Computed values

Compound; Symmetry; Method; Result; expt.
α-GeSe; -; HSE06; computed bandgap energy 0.35 eV; band gap = 1.1 eV (orthorhombic distorted rocksalt)
Ni₈Pd; I4/mmm, tetragonal; r²SCAN; "modulus of elasticity in shear 99 GPa; Young's modulus 257 GPa"; -
Al₁₆SiAs₁₅; I-43m, cubic; r²SCAN; "modulus of elasticity in shear 35 GPa; Young's modulus 92 GPa"; -
Ba₃SrGa₃Al₃O₁₂Te; P1, triclinic; r²SCAN; formation energy from the elements -2.81 eV atom⁻¹; -